Calculated properties

wurtzite magnesium selenide, under biaxial strain of -2.4% in the (10$\bar{1}$0) plane / r2SCAN / lattice constant c: 6.642 Å / density: 3.354 g/cm³ / mean distance to the nearest neighbour: 2.550 Å / shortest distance from Se to its first shell of neighbours: 2.550 Å / longest distance from Se to its first shell of neighbours: 2.563 Å / strain normal to the (10-10) plane: 2.484 %; vs lab value: unstrained MgSe (hexagonal, P63mc): a = 4.145, c = 6.723 Å; unstrained MgSe (phase not stated): density = 4.21 g/cm³
Hf$_{2}$FePd$_{9}$ [P$\bar{3}$m1, #164] / PBEsol+SOC (remark: not the ground state) / magnetic moment: 0.36 μB per atom
BaCaAu$_{2}$Zn$_{2}$ [P$\bar{3}$m1, #164] / PET-MAD-S 1.6 (machine-learned potential) / elastic constant C44: 17.42 GPa / Poisson's ratio (Hill average): 0.343 / longitudinal speed of sound in a polycrystal: 2.928 km/s / transverse speed of sound in a polycrystal: 1.433 km/s / elastic Debye temperature: 164.7 K
Mn$_{3}$GaC [Pm$\bar{3}$m, #221] / HSE06 / calculated band gap: 0.00 eV
InGeAlTe$_{3}$ [P3m1, #156] / LDA (remark: doubtful: it includes the strain energy of another functional's geometry) / formation energy: -0.20 eV per atom
PdPt$_{5}$Cu$_{2}$ [I4/mmm, #139] / AM05 / calculated band gap: 0.00 eV
CuHg$_{2}$GaSe$_{3}$S [Cm, #8] / PET-OMat-S (machine-learned potential) / volume: 25.5 Å³ per atom
HfAu [P4/nmm], on the lattice of TaAu / HSE06 / density of states within about 0.2 eV of the Fermi level: 0.428 states/eV per atom
TaAu$_{2}$Cu [P4/mmm, #123] / r2SCAN / volume: 15.9 Å³ per atom
Zr$_{3}$SiSe [Cmcm, #63], under biaxial strain of +0.8% in the (001) plane / rSCAN / density of states within about 0.2 eV of the Fermi level: 0.507 states/eV per atom
GaAl$_{4}$N$_{5}$ [Imm2, #44], uniaxial strain ∥ [100]: +1%, transverse dimensions constant / r²SCANh / calculated smallest direct gap: 4.501 eV
LaNiCuGa [R3m, #160] / HSE03 / calculated band gap: 0.00 eV
PtNiCuAl3 [P4mm] / PET-OMat-S (machine-learned potential) (remark: without LO-TO splitting) / highest zone-center phonon: 355 cm⁻¹
V2In [I4/mmm] / optB88-vdW / volume: 16.1 Å³ per atom
Sc$_{2}$ZnGa [Fm$\bar{3}$m, #225] / rVV10 / volume: 18.9 Å³ per atom
CaAg$_{2}$S$_{2}$ [P$\bar{3}$m1, #164] / LDA (VWN) / electron effective mass: 0.14 electron masses
Al$_{3}$PAs$_{2}$ [I$\bar{4}$m2, #119], under biaxial strain of +1.6% in the (110) plane / LDA / energy relative to the unstrained cell: 3.897 meV/atom / mean in-plane stress, positive in tension: 1.790 GPa
black elemental phosphorus [Cmce, #64], -0.75% axial strain in the [100] direction / rVV10 / lowest optical phonon at the zone centre (negative if imaginary): 131.0 cm⁻¹
Mg$_{2}$Pd$_{3}$Si [R$\bar{3}$m, #166] / BEEF-vdW / density of states within about 0.4 eV of the Fermi level: 0.282 states/eV per atom
Ag$_{2}$ZnSnS$_{2}$Se$_{2}$ [Fmm2, #42] / EV93 / electron effective mass: 0.12 electron masses
Mg$_{3}$ZnO$_{4}$ [P4/nmm, #129], under biaxial strain of -0.75% in the (001) plane / MS2 / calculated band gap: 2.72 eV
TiIn3 [I4/mmm] / r2SCAN / lowest optical phonon at the zone centre (negative if imaginary): 81.99 cm⁻¹
CrMn$_{2}$Ni [P4/mmm, #123] / LDA (remark: doubtful) / magnetic moment: 1.14 μB per atom
NaMg$_{4}$SbBi$_{2}$ [P4/mmm, #123] / LDA / formation energy: -0.31 eV per atom